First-principles data

With HSE06+D3, we obtain for orthorhombic BeSiN2 in Pna2_1 a computed energy band gap of 6.47 eV.